Simulation summary

rhombohedral LiNbO3 [R3c, #161], Re substituting for Li, 1 in 14; HSE12s; calculated maximum gap around the Fermi energy 2.537 eV; calculated HOMO-LUMO gap 2.208 eV; vs expt.: undoped LiNbO3 (trigonal, R3c): band gap = 4.2 eV (single crystal)